| Compound | Space group | Case | measured | Method | Remark | Result |
|---|---|---|---|---|---|---|
| Hf₃ScTe₈ | C2/m | - | - | rev-vdW-DF2 | - | electronic DOS in a window of about ±0.4 eV centered on the Fermi energy 0.277 states/eV per atom |
| FeCoScSi₂ | I4̄m2 | Fe-site Os (Os_{Fe}), substitution level 1/5 | - | r²SCAN | - | electronic DOS in a window of about ±0.4 eV centered on the Fermi energy 0.510 states/eV per atom |
| Y3Pd2Ga | P4/mmm | - | - | AM05 | - | electronic DOS in a window of about ±0.4 eV centered on the Fermi energy 0.621 states/eV per atom |
| Cd₂OS | Cmc2₁ | neutral vacancy on the Cd sublattice (V_{Cd}) (4-fold site), 32-atom simulation cell | - | GGA-PBEsol | - | electronic DOS in a window of about ±0.4 eV centered on the Fermi energy 0.443 states/eV per atom |
| A15 AuNb₃ | - | Nb-site Ir (Ir_{Nb}), substitution level 1/24 | - | GGA-PBEsol | - | electronic DOS in a window of about ±0.4 eV centered on the Fermi energy 1.088 states/eV per atom |
| cubic MoBaO₃ | - | - | - | WC | - | electronic DOS in a window of about ±0.4 eV centered on the Fermi energy 0.392 states/eV per atom |
| Ni₅Pt₇ | P2/m | - | - | r²SCAN | - | electronic DOS in a window of about ±0.4 eV centered on the Fermi energy 1.024 states/eV per atom; spin polarization around the Fermi energy -48.53 %; maximum local spin moment 1.001 Bohr magnetons |
| AuMnY₂C | P4/mmm | C-site B (B_{C}), substitution level 1/6 | - | GGA-PBEsol | - | electronic DOS in a window of about ±0.4 eV centered on the Fermi energy 0.752 states/eV per atom; net spin magnetisation per cell 0.001 Bohr magnetons; maximum local spin moment 2.267 Bohr magnetons |
| AlCuIrTi | F4̄3m | - | - | mBEEF | - | electronic DOS in a window of about ±0.4 eV centered on the Fermi energy 0.616 states/eV per atom |
| Sn₃Ge₅Si₄ | Pm | Si-site B (B_{Si}) (next to 3 Ge and 1 Si), 6.25% B doping | - | GGA-PBEsol | - | electronic DOS in a window of about ±0.4 eV centered on the Fermi energy 0.107 states/eV per atom |
| Pt₃Fe | P4/mmm | - | Pt3Fe (Pm-3m): ordered moment = 3.3 μB (for Fe) | r²SCAN | - | electronic DOS in a window of about ±0.4 eV centered on the Fermi energy 0.700 states/eV per atom; maximum local spin moment 3.625 Bohr magnetons |
| AlNb₂C MAX phase | P6₃/mmc | Al-site Be (Be_{Al}), substitution level 1/8 | - | GGA-PBEsol | - | electronic DOS in a window of about ±0.4 eV centered on the Fermi energy 0.368 states/eV per atom |
| SnAu₂Ti | P4/mmm | neutral antisite Sn on the Au sublattice (Sn_{Au}), 32-atom simulation cell | - | OFR2 | - | electronic DOS in a window of about ±0.4 eV centered on the Fermi energy 0.630 states/eV per atom |
| SnHfS₂ | R3̄m | neutral vacancy on the Sn sublattice (V_{Sn}), 36-atom simulation cell | - | HSE12s | - | electronic DOS in a window of about ±0.4 eV centered on the Fermi energy 0.360 states/eV per atom |
| Ti₄HfS₄Se₆ | P3m1 | Ti-site Sb (Sb_{Ti}) (site 2 of 4), 6.25% Sb doping | - | rVV10 | - | electronic DOS in a window of about ±0.4 eV centered on the Fermi energy 0.377 states/eV per atom |
| Al₃Ru₂ | I4/mmm | Ru-site Pt (Pt_{Ru}), substitution level 1/10 | - | GGA-PBEsol | - | electronic DOS in a window of about ±0.4 eV centered on the Fermi energy 0.245 states/eV per atom |
| Ir₂ErSi₂ | I4/mmm | neutral vacancy on the Er sublattice (V_{Er}), 25-atom simulation cell | - | r2SCAN+SOC | doubtful | electronic DOS in a window of about ±0.4 eV centered on the Fermi energy 0.594 states/eV per atom |
| SnCd₂SiAs₄ | I4̄2m | - | - | r²SCAN | - | electronic DOS in a window of about ±0.4 eV centered on the Fermi energy 0.114 states/eV per atom |
| PtPd3Al3Ge | R3 | neutral O interstitial, 32-atom cell | - | TM | - | electronic DOS in a window of about ±0.4 eV centered on the Fermi energy 0.195 states/eV per atom |
| RuRh4 | C2/m | neutral O interstitial, 30-atom cell | - | N12 | - | electronic DOS in a window of about ±0.4 eV centered on the Fermi energy 1.244 states/eV per atom |
| Al₈Ag₄CaSi | P4mm | - | - | LAK | - | electronic DOS in a window of about ±0.4 eV centered on the Fermi energy 0.259 states/eV per atom |
| Bi₂ZnPd₉ | P4/mmm | Pd-site Cd (Cd_{Pd}) (site 4 of 4), 11.1% Cd doping | - | r²SCAN | - | electronic DOS in a window of about ±0.4 eV centered on the Fermi energy 0.452 states/eV per atom |
| AlPd₃ | P4/mbm | Pd-site Au (Au_{Pd}) (site 1 of 3), substitution level 1/24 | - | MS-B86bl | - | electronic DOS in a window of about ±0.4 eV centered on the Fermi energy 0.565 states/eV per atom |
| Ta₃HfC₂ | P3̄m1 | Hf-site Ti (Ti_{Hf}), substitution level 1/6 | - | GGA-PBEsol | - | electronic DOS in a window of about ±0.4 eV centered on the Fermi energy 0.538 states/eV per atom |
| NiNb | P4/nmm | - | NiNb (amorphous): Young's modulus = 129 GPa | r²SCAN | - | electronic DOS in a window of about ±0.4 eV centered on the Fermi energy 0.661 states/eV per atom; polycrystalline shear modulus in the Voigt-Reuss-Hill approximation 59.47 GPa; Hill Young's modulus E_H 162.6 GPa; single-crystal elastic constant C11 245.8 GPa; single-crystal elastic constant C12 204.8 GPa; single-crystal elastic constant C13 159.2 GPa |
| Nb5Ge3 | P63/mcm | neutral Nb vacancy (8-fold site), 32-atom cell | - | AM05 | - | electronic DOS in a window of about ±0.4 eV centered on the Fermi energy 0.689 states/eV per atom |
| PtRhSi | F4̄3m | Pt-site Fe (Fe_{Pt}), substitution level 1/8 | - | MS-B86bl | - | electronic DOS in a window of about ±0.4 eV centered on the Fermi energy 0.347 states/eV per atom; spin polarization around the Fermi energy -12.09 %; net spin magnetisation per cell 3.047 Bohr magnetons; maximum local spin moment 2.812 Bohr magnetons |
| Ga₂Zn₄Ba₃ | C2/m | Zn-site Cd (Cd_{Zn}) (next to 2 Ga and 1 Zn), substitution level 1/12 | - | HSE03 | - | electronic DOS in a window of about ±0.4 eV centered on the Fermi energy 0.664 states/eV per atom |
| CuMgP | P6₃/mmc | Mg-site Ga (Ga_{Mg}), 25% Ga doping | - | LDA | - | electronic DOS in a window of about ±0.4 eV centered on the Fermi energy 0.182 states/eV per atom |
| Zn₇Pd | Fm3̄m | - | - | r2SCAN+rVV10 | - | electronic DOS in a window of about ±0.4 eV centered on the Fermi energy 0.227 states/eV per atom |
| HfTaN | P4/nmm | - | - | HSE06 | - | electronic DOS in a window of about ±0.4 eV centered on the Fermi energy 0.334 states/eV per atom |
| MoV | Pmmn | vanadium-site Ta (Ta_{V}) (next to 8 Mo and 6 V), 12.5% Ta doping | - | r²SCAN | - | electronic DOS in a window of about ±0.4 eV centered on the Fermi energy 0.834 states/eV per atom |